First-principles data

## O dangling bond (backed by one Al and one H) near the interface of amorphous Al2O3 on monolayer WSe2, 0.9 Å into the amorphous Al2O3 from interface 2, total charge 0, reaction: O-H + H′2 → O-H′ + HH′
HISS results
remark: one path at one site in one model; an end point may not be fully relaxed; more than one step, with one saddle converged; not checked against measurements
transition-state energy ETS referenced to the isolated neutral passivated dangling bond and H2(g): 2.27 eV

## near-interface Ge dangling bond backed by three Ge, Al2O3 on Ge(001), 0.7 Å into the Ge from interface 1, the upper (001) face of Ge against Al2O3, total charge 0, reaction: Ge-H + H′2 → Ge-H′ + HH′
r2SCAN+rVV10 results
remark: one path at one site in one model; an end point may not be fully relaxed; more than one step, with one saddle converged; HSE06 and r2SCAN have different tops; not checked against measurements
transition-state energy ETS referenced to the isolated neutral passivated dangling bond and H2(g): 0.85 eV